| Compound | System | Functional | Remark | Result |
|---|---|---|---|---|
| clean m-ZrO2(-111) | I atom (in I3Ti; bonded to Ti) of reacted TiI4 (split into I3Ti (on O and Zr) and I (on Zr)), at a coverage of 0.75/nm² | HSE06 ΔSCF on r2SCAN+rVV10 geometries | not checked against measurements; other products may be lower | core-level I 3d5/2 binding-energy shift (relative to I bonded to Ti in gaseous titanium tetraiodide) -2.20 eV |
| clean W(110) | I atom (bonded to 3 W of the surface) of reacted TiI4 (split into I3Ti (on W) and I (on W)), at a coverage of 0.88/nm² | r2SCAN ΔSCF on r2SCAN+rVV10 geometries | not checked against measurements; other products may be lower | core-level I 3d5/2 binding-energy shift (relative to I bonded to Ti in gaseous titanium tetraiodide, after adding the adsorbate-free surface's work function) -0.80 eV; initial-state part of the I 3d5/2 shift (relative to I bonded to Ti in gaseous titanium tetraiodide, after adding the adsorbate-free surface's work function) 1.54 eV; final-state (screening) part of the I 3d5/2 shift (relative to I bonded to Ti in gaseous titanium tetraiodide, after adding the adsorbate-free surface's work function) -2.34 eV |
| clean (10-10)-oriented AlN surface | I atom (bonded to Si, and to Al of the surface) of intact adsorbed SiH2I2, at a coverage of 1.08/nm² | HSE06 ΔSCF on r2SCAN+rVV10 geometries | not checked against measurements; at best metastable, as a reacted form is lower | I 3d5/2 binding energy shift relative to I bonded to Si in gas-phase SiH2I2 -1.78 eV |
| Si0.5Ge0.5(100)-(2×1):Cl with one Cl per dimer atom | I atom (bonded to Ge of the surface) of reacted SiH2I2 (split into ClH2ISi (with Cl from the slab, with no bond to the surface) and I (on Ge)), at a coverage of 0.82/nm² | r2SCAN ΔSCF on r2SCAN+rVV10 geometries | not checked against measurements; one random arrangement of the alloy; other products may be lower | I 3d5/2 binding energy shift relative to I bonded to Si in gas-phase SiH2I2 -1.68 eV; I 3d5/2 binding-energy shift excluding final-state relaxation, relative to I bound to Si in gaseous SiH2I2 0.41 eV; I 3d5/2 BE shift due to final-state effects, referenced to I bound to Si in SiH2I2 vapor -2.09 eV |
| hydroxylated wz-ZnO(0001) (5.6 μ-OH nm⁻²) | I atom (in I3Sn; bonded to Sn) of the adsorbed product of the step O-H* + SnI4 → O-SnI3* + HI, at a coverage of 0.92/nm² | PBEsol ΔSCF on r2SCAN+rVV10 geometries | not checked against measurements; the slab has an unscreened polarization field; the product may have lower forms; less sure, as electrons probably drifted into a level that the hole pulls down | I 3d5/2 binding energy shift relative to I bonded to Sn in gas-phase SnI4 -3.02 eV |
| bare CoSi2(111), ending in a Si-Co-Si trilayer | I atom (bonded to Si, and to Si and Co of the surface; one of 2 alike) of intact adsorbed SiI4, coverage 0.91 per nm² | RPBE ΔSCF on r2SCAN+rVV10 geometries | not checked against measurements; at best metastable, as a reacted form is lower | I 3d5/2 BE shift (after adding the work function of the surface without adsorbates, reference: I attached to Si in SiI4 vapor) -1.56 eV |
| bare β-Ga2O3 (010) surface | I atom (bonded to 2 Ga of the surface) of reacted SiH2I2 (split into SiH2 (on O) and 2 × I (on Ga)), at a coverage of 0.73/nm² | PBEsol ΔSCF on r2SCAN+rVV10 geometries | not checked against measurements; the surface is metastable, as it has a lower form; other products may be lower | I 3d5/2 binding energy shift relative to I bonded to Si in gas-phase SiH2I2 -0.49 eV |
| clean (010)-oriented NiSi surface (Pnma convention, b shorter than a and c) | I atom (bonded to Si, and to Ni of the surface) of intact adsorbed SiI4, at a coverage of 0.89/nm² | PBEsol ΔSCF on r2SCAN+rVV10 geometries | not checked against measurements; the thin slab distorts; the surface is metastable, as it has a lower form; partly dissociated, with a bond stretched by over 18%; at best metastable, as a reacted form is lower | I 3d5/2 BE shift (after adding the work function of the surface without adsorbates, reference: I attached to Si in SiI4 vapor) -2.13 eV |
| clean m-HfO2(-111) | I atom (in I3Si; bonded to Si, and to Hf of the surface; one of 2 alike) of reacted SiI4 (split into I3Si (on Hf and O) and I (on Hf)), at a coverage of 0.76/nm² | PBEsol ΔSCF on r2SCAN+rVV10 geometries | not checked against measurements; other products may be lower | I 3d5/2 binding energy shift relative to I bonded to Si in gas-phase SiI4 -0.57 eV |
| Si(100)-(2×1), with one NH2 and one H on each dimer, and every NH2 on the same side of the row | I atom (no bond to the surface; accepting 2 H bonds from N) of reacted SiH2I2 (split into H2ISi (on N) and I (with no bond to the surface)), coverage 0.85 per nm² | PBEsol ΔSCF on r2SCAN+rVV10 geometries | not checked against measurements; other products may be lower | I 3d5/2 binding energy shift relative to I bonded to Si in gas-phase SiH2I2 -4.14 eV |